Calculated properties

Calculations on CuAuBi2Te6 (Cm) with HSE06 yield a theoretical density of 7.167 g/cm3, a mean nearest-neighbor separation of 2.750 angstrom, a cell length a of 19.91 angstrom, a unit-cell edge length b of 4.517 angstrom, a c-axis length of 7.443 angstrom and a lattice angle β of the conventional cell of 90.02 deg. With r²SCAN, we obtain for a (11$\bar{2}$0)-oriented TiIr$_2$RhAl$_4$ surface (R$\bar{3}$m) (d$_{slab}$ = 6.4 Å) (remark: not the ground state) a specific surface energy of 1.78 J m-2.